Calculated properties

Compound  Space group  Theory  Magnetization M [μB per atom]
zinc fluorozirconate  R3̄  DFT-r2SCAN  0.00
CuRbO₂  Cmcm  r²SCAN+rVV10  0.00
zinc(II) sulfate  C222₁  DFT-HSE06  0.00
PbPd₂Y₅  I4/mcm  DFT-PBE  0.00